Calculated properties

Task: estimate the vdW-DF2 result for O2 adsorbed on bare Pt(111) (coverage 0.94 per nm², intact).
Answer: shortest bond from adsorbate O to surface Pt 2.05 Å